Simulation summary

alpha-Ga2O3 in R-3c, +2.4% uniaxial strain along [11-20], other dimensions held; vdW-DF-cx (remark: doubtful); hole mass (harmonic mean over directions) 1.374 m_e
GeY2S4 in I-4m2; PBEsol; calculated band gap 1.00 eV
In3Al in P-6m2; PBE; density of states within about 0.2 eV of the Fermi level 0.468 states/eV per atom
CuVSSe in Pmm2; TPSS; magnetic moment 0.50 μB/atom